Computed values

HSEsol run on Cu9SbAs2S12 (space group I-42m) finished: density of states within about 0.4 eV of the Fermi level = 0.005 states/eV per atom
PBEsol run on MgSc2Zn (space group Fm-3m) finished: density of states within about 0.4 eV of the Fermi level = 0.943 states/eV per atom
r2SCAN run on TaPdCu4 intermetallic (space group F-43m), Hf atom occupying a Ta lattice site (Hf_Ta), 1 out of 4 (remark: doubtful: the average over energy may be far from the value at the Fermi level itself, and can even change the other way) finished: density of states within about 0.4 eV of the Fermi level = 0.449 states/eV per atom
HSE06 run on CuIn2Bi2 intermetallic (space group C2/c), Cd atom occupying an In lattice site (Cd_In), 1 out of 12 finished: density of states within about 0.4 eV of the Fermi level = 0.337 states/eV per atom
PBEsol run on Fe6CoPd intermetallic (space group R-3m), Mn atom occupying a Fe lattice site (Mn_Fe) (next to 1 Co, 10 Fe and 3 Pd), 1 out of 24 finished: density of states within about 0.4 eV of the Fermi level = 0.840 states/eV per atom, spin polarisation near the Fermi level = -27.41 %, net spin moment of the cell = 71.78 μB, largest spin moment on one atom = 3.158 μB
r2SCAN+rVV10 run on Sr2Ni4SnAs3 (space group P-4m2) finished: density of states within about 0.4 eV of the Fermi level = 0.600 states/eV per atom
HSE06 run on MgHf2Ga9 intermetallic (space group P4/mmm), Ta atom occupying a Hf lattice site (Ta_Hf), 1 out of 8 finished: density of states within about 0.4 eV of the Fermi level = 0.342 states/eV per atom
PBEsol run on Ba6RhSb2 (space group P31m), neutral Sb vacancy, 27-atom cell finished: density of states within about 0.4 eV of the Fermi level = 0.944 states/eV per atom
r2SCAN+SOC run on titanium tungsten molybdenum boride Ti3WMo2B4 (space group Amm2), neutral Mo antisite on the Ti site (Mo_Ti) (10-fold site), 30-site supercell finished: density of states within about 0.4 eV of the Fermi level = 0.304 states/eV per atom
MGGAC run on YNi4In intermetallic (space group F-43m) finished: density of states within about 0.4 eV of the Fermi level = 0.719 states/eV per atom
PBEsol run on Ta2CS2, vanadium atom occupying a Ta lattice site in a sheet, 1 out of 14 finished: density of states within about 0.4 eV of the Fermi level = 0.271 states/eV per atom
rVV10 run on Hf2S3Te (space group C2/m) finished: density of states within about 0.4 eV of the Fermi level = 0.155 states/eV per atom
r2SCAN+SOC run on Y6RuIn2 intermetallic (space group P-62m), neutral In antisite on the Ru site (In_Ru), 54-site supercell finished: density of states within about 0.4 eV of the Fermi level = 1.149 states/eV per atom
r2SCAN run on ZrIr7 intermetallic (space group Fm-3m), neutral missing Ir atom (v_Ir) (next to 10 Ir and 2 Zr), 32-site supercell finished: density of states within about 0.4 eV of the Fermi level = 0.724 states/eV per atom
r2SCAN run on Pd2PtAgO6 (space group Cmmm) finished: density of states within about 0.4 eV of the Fermi level = 0.364 states/eV per atom, energy of mixing from Pt3AgO6 and Pd3AgO6 in the Cmmm structure = 9.775 meV/atom
optB86b-vdW run on AuCu5Sn3Bi3 (space group P3m1) finished: density of states within about 0.4 eV of the Fermi level = 0.394 states/eV per atom
r2SCAN run on Ni2Co2Si3Ge5 (space group Cm), neutral missing Si atom (v_Si) (site 3 of 3), 36-site supercell finished: density of states within about 0.4 eV of the Fermi level = 0.317 states/eV per atom
r2SCAN run on Si2CGe (space group Pmm2), Sn atom occupying a Si lattice site (Sn_Si) (site 6 of 6), 1 out of 24 finished: density of states within about 0.4 eV of the Fermi level = 0.098 states/eV per atom
r2SCAN+SOC run on gold copper gallium sulfide AuCu2GaS4 (space group I-42m), neutral S antisite on the Au site (S_Au), 32-site supercell finished: density of states within about 0.4 eV of the Fermi level = 0.567 states/eV per atom
HSE06 run on Al4Ga2N5As (space group Cm), S atom occupying a N lattice site (S_N) (site 2 of 5), 1 out of 10 finished: density of states within about 0.4 eV of the Fermi level = 0.108 states/eV per atom
r2SCAN+rVV10 run on Ba2CaYTe4 (space group P2/m), La substituting for Y, 1 in 4 finished: density of states within about 0.4 eV of the Fermi level = 0.319 states/eV per atom
r2SCAN run on NbMo3 (space group P4/mmm), neutral Nb vacancy, 32-atom cell finished: density of states within about 0.4 eV of the Fermi level = 0.655 states/eV per atom
HSE12 run on WRh6Sn intermetallic (space group P4/mmm) finished: density of states within about 0.4 eV of the Fermi level = 0.355 states/eV per atom
r2SCAN run on Mg2Sc2Ir4B (space group I4/mmm), N substituting for B, 1 in 4 finished: density of states within about 0.4 eV of the Fermi level = 0.243 states/eV per atom